compound & space group & case & functional & remark & result \\
\hline
SrTl & Pm-3m & +1.2% biaxial strain in the (001) plane & PBEsol & without LO-TO splitting & top zone-centre optical mode 90 cm^-1 \\
ZnCd$_{3}$O$_{4}$ & C2/m & - & PBE+D3(BJ) & doubtful: it includes the strain energy of another functional's geometry & ΔE$_{f}$ -1.11 eV/atom \\
HfSnTe2Se2 & C2 & +1.5% uniaxial strain along [100] & HSE06 & - & computed min. direct gap 1.040 eV \\
WMoN2 & Pmma & - & r2SCAN+rVV10 & - & computed band gap E$_{g}$ 0.00 eV \\